Simulation summary

formula, symmetry, case, theory, remark, result
CH₃CCH on the (211) surface of rhodium, -, -, rev-vdW-DF2, -, change in zero-point energy upon adsorption 0.04 eV; Bader charge on the adsorbate (net) -0.30 e; Δφ on adsorption at 1.07 nm² per adsorbate -0.33 eV; largest harmonic frequency of the adsorbed species 2998 1/cm
electron ionization of gaseous BCl₃(PH₃) with neutral loss of BCl₃ to leave PH₃⁺ and 2 free electrons, -, -, B2GP-PLYP-D3(BJ)//ωB97X-D3(BJ), not checked against measurements, thermochemical onset at 0 K 9.96 eV
α-cristobalite SiO₂(101) surface with 4.9 single silanols/nm², -, "etch step (*O)3SiF + NH3(g) → (*O)2SiF(NH2) + *OH (NH3 breaking the Si-O back bond), 1.63 nm² cell", transition-state theory on HSE06-D3(BJ)//r²SCAN+rVV10 with a CCSD(T) cluster correction, r2SCAN+rVV10 missed its lab check on barriers; a higher saddle may lie on the way, "log10 reaction rate (s⁻¹ per free site, from gas, 1 Torr, 250 °C) -10.2; log10 reaction rate (s⁻¹ per free site, from gas, 1 Torr, 600 °C) -5.2; base-10 logarithm of the first-order rate constant in s⁻¹ for reaction of the adsorbed reactant at 25 °C -21.1; base-10 logarithm of the first-order rate constant in s⁻¹ for reaction of the adsorbed reactant at 250 °C -7.0; base-10 logarithm of the first-order rate constant in s⁻¹ for reaction of the adsorbed reactant at 600 °C 0.5"
a-SiO₂ on a-InGaZnO₄, -, O atom (bonded to 3 Si at 1.76 to 1.81 Å; 4.7 Å from the defect's centre; 5.7 Å into the amorphous SiO2 from the interface) at an O vacancy (charge +2; 3.0 Å into the amorphous SiO2 from the interface) in a stack, r²SCAN ΔSCF on HSE06 geometries, atoms' shifts narrowly missed their lab check; one small model of the interface; includes a wider rearrangement of the stack; atoms move off their sites; not converged with the cell's size, O 1s BE shift vs. the same atom without the defect 3.02 eV
tetragonal (P42/nmc) ZrO2 with Ce on 12.5% of the cation sites, -, "stress-free, one quasi-random Zr28Ce4O64 cell", DFT-LDA, -, shortest lattice parameter of the pseudocubic cell 5.073 Å; median of the three pseudocubic lattice parameters 5.079 Å; long-axis lattice parameter of the pseudocubic cell 5.131 Å
cubic BN, F-43m, "O interstitial, neutral, 1e20 defects/cm³, 300 K, relaxation-time approximation", HSE06 (partly with r²SCAN force constants) + T-matrix and Boltzmann transport, "the same calculation in r2SCAN missed its lab check; from a small supercell, whose images affect the defect strongly", phonon frequency at 50% cumulative lattice thermal conductivity 6.6 THz; phonon mean free path (MFP) at which cumulative κ reaches 50% of the total 340 nm
clean TiN (100) facet, -, "reaction Mo(PhEt)2 → C16H19Mo* + H* (by C-H scission, on the surface's metal atoms; Mo(PhEt)2 = bis(ethylbenzene)molybdenum) at a full inhibitor layer of butanethiol (bound by BuSH → C4H9S* + ½ H2; 5.6 per nm²), less one molecule per cell,, 1.78 nm² cell", optB88-vdW//r²SCAN+rVV10, "not checked against measurements; a structure isn't fully relaxed; from a constrained structure, not a true saddle; the reference layer relaxed to a lower form", "ΔETS (vs. separated reactants) 2.57 eV; increase in TS energy caused by the inhibitor, relative to the uninhibited surface, each at its best site 2.68 eV"
alpha-Al₂O₃, R-3c, "Gd on the Al site, neutral", r²SCAN, -, off-center displacement of Gd 0.41 Å
Si-terminated C54 TiSi₂(111) slab with B substituted at one Si site 3.1 Å below the surface, -, "axes a < b < c, B relaxes off the site", rev-vdW-DF2, this method missed its lab check on pure metals; the clean surface is partly reconstructed, "substitutional impurity formation energy (μ_B set by gaseous BH₃ minus 3/2 H₂, μ_Si by bulk solid Si) 0.43 eV; segregation energy E_seg with respect to the same type of site at a depth of 4.4 Å (negative if this site is favoured) 0.12 eV"
"adsorption system of HI on hydroxylated TiO₂(001) (anatase), 4.7 terminal OH nm^-2", -, "coverage 0.78 per nm², intact", ωB97M-V//r²SCAN+rVV10, "not checked against measurements; the real surface's reconstruction is left out; at best metastable, as a reacted form is lower in r2SCAN+rVV10", "adsorption energy, defined as E(adsorbate/surface) − E(surface) − E(free adsorbate) -0.29 eV"
gas-phase reaction SbMe2(NH2) → SbMe2 + NH2, -, -, a collision-limit estimate on r²SCAN-D4//PBE0-D3(BJ), not checked against measurements, log₁₀ of the upper-bound high-pressure-limit rate coefficient in s⁻¹ at 200 °C -10.7; log₁₀ of the upper-bound high-pressure-limit rate coefficient in s⁻¹ at 300 °C -5.8; log₁₀ of the upper-bound high-pressure-limit rate coefficient in s⁻¹ at 400 °C -2.4
"amorphous mixed oxide of indium, gallium and zinc in the atomic proportions 2:1:3", -, "O atom (bonded to 1 In, 1 Ga and 2 Zn at 1.87 to 2.45 Å), defect-free, quenched sample 2", HSE06 on r²SCAN geometries, "such values missed their lab check; a learned potential made the glass; the sign means little, as η is near 1", ¹⁷O C_Q -4.60 MHz